According to PET-MAD-S 1.6+D3(BJ) (machine-learned potential), ordered WSTe0.75Se0.25 (space group Cm) (uniaxial strain ε = -2.4% along [010]) has a strain energy of 6.807 meV/atom and a tension-positive uniaxial stress of -4.444 GPa.
According to PET-OMat-S (machine-learned potential), V3Cr3Ge2 (space group Pmm2) (+4.5% shear strain between [010] and [001]) has a strain energy of 8.614 meV/atom and a shear stress of 4.794 GPa.
According to PET-MAD-S 1.6 (machine-learned potential), Ti2Mo2CN (space group Imm2) (biaxially strained by -3% in the (100) plane) has a strain energy of 28.57 meV/atom and a mean in-plane stress σ∥ (positive = tensile) of -12.96 GPa.
At the MACE-MPA-0+D3(BJ) (machine-learned potential) level, SrCuInS3 (space group Cmcm) (-1.5% uniaxial strain along [001], other dimensions held) shows a strain energy of 1.490 meV/atom and a tension-positive uniaxial stress of -1.621 GPa.
At the MACE-MPA-0 (machine-learned potential) level, Li2AgAsSeS3 (space group Cm) (+2.4% biaxial strain in the (100) plane) shows a strain energy of 4.221 meV/atom and a mean in-plane stress σ∥ (positive = tensile) of 1.217 GPa.
According to PET-OMAD-S (machine-learned potential), PtS (space group P42/m) (biaxially strained by +1% in the (100) plane) has a strain energy of 2.180 meV/atom and a mean in-plane stress σ∥ (positive = tensile) of 2.039 GPa.
According to MACE-MPA-0 (machine-learned potential), MgTiAg4 (space group Cmmm) (uniaxial strain ε = -0.75% along [100]) has a strain energy of 0.451 meV/atom and a tension-positive uniaxial stress of -1.072 GPa.
According to PET-OMAD-S (machine-learned potential), InGaAl8As4P6 (space group Pm) (+1.5% biaxial strain in the (001) plane) has a strain energy of 4.832 meV/atom and a mean in-plane stress σ∥ (positive = tensile) of 2.305 GPa.